| crystal | theory | smallest cross-interface atomic separation [Å] |
|---|---|---|
| cubic CoGa(110) on cubic carbon(110) | r²SCAN+rVV10 | 1.96 |